{"formula": "wurtzite-type AlN with calcium substituted on 16.7% and silicon on 16.7% of the cation sites", "case": "(0001) film at +3% biaxial strain, one quasi-random Al32Ca8Si8N48 cell", "xc": "r²SCAN+rVV10", "volume per cation site [Å³]": 23.09, "c/a ratio": 1.517, "mean internal parameter u": 0.3920, "mean in-plane stress (positive if tensile) [GPa]": 9.9}
{"formula": "W", "sg": "Im-3m, no. 229", "case": "under a constant hydrostatic tension of 2 GPa, in tension along [100], other stresses relaxed, stress and strain counted from the hydrostatic state", "xc": "r²SCAN", "transverse strain (perpendicular to the load and to [010], at 1% tensile strain) [%]": -0.3, "transverse strain (perpendicular to the load and to [010], at 2.5% tensile strain) [%]": -0.6, "transverse strain (perpendicular to the load and to [010], at 5% tensile strain) [%]": -1.3, "transverse strain (perpendicular to the load and to [010], at 7.5% tensile strain) [%]": -2.0, "transverse strain (perpendicular to the load and to [010], at 10% tensile strain) [%]": -2.7, "transverse strain (perpendicular to the load and to [010], at 12.5% tensile strain) [%]": -3.5}
{"formula": "NO on Ni(111)", "case": "0.85 nm² cell", "xc": "RPBE//rev-vdW-DF2", "remark": "not checked against measurements", "mean adsorption energy per adsorbate (negative if bound) (1.2 per nm²) [eV]": -1.96, "mean adsorption energy per adsorbate (negative if bound) (4.7 per nm²) [eV]": -1.93, "mean adsorption energy per adsorbate (negative if bound) (7.1 per nm²) [eV]": -1.88, "mean adsorption energy per adsorbate (negative if bound) (9.4 per nm²) [eV]": -1.82, "mean adsorption energy per adsorbate (negative if bound) (11.8 per nm²) [eV]": -1.55, "mean adsorption energy per adsorbate (negative if bound) (13.0 per nm²) [eV]": -1.38}
{"formula": "tin on the gallium site with added hydrogen near the interface of a-Al2O3 on a-InGaZnO4", "case": "2.5 Å into the amorphous InGaZnO4 from interface 1", "xc": "HISS", "remark": "one site in one model; shallow levels aren't counted; includes a wider rearrangement of the stack", "stable charge across the gap of amorphous InGaZnO4 [e]": 2}
{"formula": "elementary step SiH3OH* + * → SiH3* + OH* on Mo(321)", "xc": "optB88-vdW//rev-vdW-DF2", "remark": "the same calculation in rev-vdW-DF2 missed its lab check; it probably has a faster way to split", "activation barrier from the adsorbed reactant [eV]": 0.27, "energy of the transition state relative to the gas-phase reactant [eV]": -1.98}
{"formula": "H2* + I* → HI* + H* step on the N/Ti-terminated (100) facet of TiN", "xc": "harmonic transition-state theory on rev-vdW-DF2", "remark": "this method missed its lab check on barriers; no saddle, and the path may rise further", "log10 of the forward rate constant in s⁻¹ (200 °C, per site at unit coverages)": -6.4, "log10 of the forward rate constant in s⁻¹ (300 °C, per site at unit coverages)": -3.1, "log10 of the forward rate constant in s⁻¹ (400 °C, per site at unit coverages)": -0.9, "log10 of the backward rate constant in s⁻¹ (300 °C, per site at unit coverages)": 13.0}
{"formula": "the reaction HCN* → CH* + N* on Si-terminated tetragonal MoSi2(112)", "xc": "harmonic transition-state theory on RPBE//rev-vdW-DF2", "remark": "the surface itself rearranges", "log10 of the forward rate constant in s⁻¹ (200 °C)": 2.5, "log10 of the forward rate constant in s⁻¹ (300 °C)": 4.4, "log10 of the forward rate constant in s⁻¹ (400 °C)": 5.7, "log10 of the backward rate constant in s⁻¹ (300 °C, per site at unit coverages)": -3.4, "log10 of the reaction probability per collision from the gas (300 °C)": -5.8}
{"formula": "elementary step SiH2Cl2* → SiH2Cl* + Cl* at the Ni/Si-terminated (111) surface of NiSi", "xc": "harmonic transition-state theory on r²SCAN+rVV10//rev-vdW-DF2", "remark": "the same calculation in rev-vdW-DF2 missed its lab check on barriers; the saddle is mainly another motion than the bond's breaking; further bonds break past the saddle", "log10 of the forward rate constant in s⁻¹ (200 °C)": 9.3, "log10 of the forward rate constant in s⁻¹ (300 °C)": 9.8, "log10 of the forward rate constant in s⁻¹ (400 °C)": 10.1, "log10 of the backward rate constant in s⁻¹ (300 °C, per site at unit coverages)": -3.1, "log10 of the reaction probability per collision from the gas (300 °C)": -2.6}